HSE06+D3(BJ) predicts that a neutral Mo vacancy (site 2 of 2) in VMo2NbS8 (Cm) (24-atom cell, from the pure elements) (remark: doubtful: it includes the strain energy of another functional's geometry) has an E_f of 5.21 eV. LDA predicts that a neutral gallium vacancy (site 1 of 4) in GeGa4Se7 (#7) (48-atom cell, from the pure elements) (remark: doubtful: it includes the strain energy of another functional's geometry) has an E_f of 3.15 eV. HSE06 predicts that a neutral tin-on-niobium antisite defect in NbNiSn (#194) (36-atom cell, from the pure elements) (remark: doubtful: it includes the strain energy of another functional's geometry) has an E_f of 0.86 eV. r²SCAN gives a neutral aluminum-on-lanthanum antisite defect in LaTiAlGe2 (#119) (25-atom cell, from the pure elements) an E_f of 4.02 eV. r2SCAN+rVV10 gives a neutral interstitial fluorine atom in Y3ScO6 (#36) (40-atom cell, from the pure elements) an E_f of -1.17 eV. r²SCAN predicts that a neutral arsenic vacancy in LaRhAsO (#129) (32-atom cell, from the pure elements) has an E_f of 2.09 eV. r2SCAN+D3(BJ)-ATM gives a neutral magnesium-on-gallium antisite defect (site 2 of 2) in Mg3Ga2Si3N8 (#81) (32-atom cell, from the pure elements) (remark: doubtful: it includes the strain energy of another functional's geometry) an E_f of 0.52 eV. SG4 gives a neutral interstitial copper atom in potassium calcium chloride (#63) (30-atom cell, from the pure elements) (remark: doubtful: it includes the strain energy of another functional's geometry) an E_f of 3.70 eV. r2SCAN+D3(BJ)-ATM gives a neutral gallium vacancy (site 2 of 5) in Ga5AlP2As4 (#156) (36-atom cell, from the pure elements) (remark: doubtful) an E_f of 4.59 eV. BEEF-vdW predicts that a neutral zinc vacancy (site 1 of 2) in Hf5CuZn4 (#123) (40-atom cell, from the pure elements) (remark: doubtful: it includes the strain energy of another functional's geometry) has an E_f of 1.66 eV. PET-OMat-S (machine-learned potential) predicts that a neutral In vacancy (site 2 of 2) in YSc2In3N6 (P4/mmm) (48-atom cell, from the pure elements) has an E_f of 3.59 eV. PBEsol gives the neutral indium self-interstitial in ScIn2AlN4 (#156) (32-atom cell, from the pure elements) an E_f of 6.18 eV. r²SCAN predicts that a neutral titanium vacancy in TiNiSi4 (#12) (36-atom cell, from the pure elements) has an E_f of 2.99 eV. HSE06 gives a neutral niobium-on-aluminum antisite defect (site 2 of 2) in Nb12Al3Sn (#47) (32-atom cell, from the pure elements) (remark: doubtful: it includes the strain energy of another functional's geometry) an E_f of 0.21 eV. MACE-MPA-0 (machine-learned potential) predicts that a neutral Ti-on-Hf antisite (next to 2 C and 4 N) in TiHfCN (Pmm2) (32-atom cell, from the pure elements) has an E_f of 0.38 eV. PBEsol predicts that the neutral selenium self-interstitial in Cd2Zn4S5Se (#8) (36-atom cell, from the pure elements) has an E_f of 1.83 eV. PBEsol gives a neutral aluminum-on-iridium antisite defect in Ir2RhAl3 (#123) (24-atom cell, from the pure elements) an E_f of 2.43 eV. PBEsol predicts that a neutral cobalt-on-zinc antisite defect in Y2CoZn (#123) (32-atom cell, from the pure elements) has an E_f of 0.77 eV. PBEsol predicts that a neutral silver vacancy (next to 6 Ag and 6 Al) in Ag5Al7 (#10) (24-atom cell, Al-rich) has an E_f of 0.70 eV. PET-OMat-S (machine-learned potential) gives a neutral aluminum vacancy in Nb2Al (#140) (24-atom cell, Nb-rich) an E_f of 2.28 eV. r2SCAN+rVV10 gives a neutral hydrogen vacancy (site 2 of 4) in H4MnPO5F (#2) (24-atom cell, from the pure elements) an E_f of 1.25 eV. LDA gives the neutral rubidium self-interstitial in Rb2PdAgF6 (#139) (30-atom cell, from the pure elements) (remark: doubtful: it includes the strain energy of another functional's geometry) an E_f of -0.59 eV. PBEsol gives a neutral gallium vacancy in Mg2InGa (#123) (32-atom cell, from the pure elements) an E_f of 0.75 eV. PBEsol predicts that a neutral indium-on-gallium antisite defect (site 2 of 3) in InGa5Sb6 (#146) (24-atom cell, from the pure elements) has an E_f of 0.22 eV. PET-OMAD-S (machine-learned potential) gives the neutral scandium self-interstitial in ScZr4Se8 (#166) (26-atom cell, from the pure elements) an E_f of -2.05 eV. r²SCAN predicts that a neutral S vacancy (6-fold site) in Ca3Y3AgS8 (R-3m) (30-atom cell, from the pure elements) has an E_f of 5.30 eV. HSE06 predicts that a neutral gallium vacancy (next to 1 As and 3 P) in Ga5NP2As2 (#44) (30-atom cell, from the pure elements) (remark: doubtful: it includes the strain energy of another functional's geometry) has an E_f of 3.54 eV. r²SCAN predicts that a neutral O interstitial in Lu2O2S (P-3m1) (30-atom cell, from the pure elements) has an E_f of -0.09 eV. r²SCAN gives a neutral germanium vacancy in SrPd2GeP (#107) (25-atom cell, from the pure elements) an E_f of 1.08 eV. r2SCAN+SOC predicts that a neutral gallium-on-antimony antisite defect (site 1 of 2) in Ga8N3P3Sb2 (#6) (32-atom cell, from the pure elements) (remark: doubtful: it includes the strain energy of another functional's geometry) has an E_f of 0.53 eV. SevenNet-0 (machine-learned potential) gives a neutral gallium vacancy (next to 1 As, 1 P and 2 Sb) in Ga4PAsSb2 (#38) (32-atom cell, from the pure elements) an E_f of 1.44 eV. PBEsol predicts that a neutral indium vacancy (site 6 of 6) in In9Ga2Sn (#47) (24-atom cell, from the pure elements) has an E_f of 0.29 eV.